Simulation summary

Q: What does MACE-MPA-0 (machine-learned potential) give for tetragonal Sc5PSe4 (#87) (uniaxial ε_[100] = +1.6%, ε_⊥ = 0)?
A: The energy relative to the unstrained cell is 2.092 meV/atom and the uniaxial stress, positive in tension is 1.983 GPa.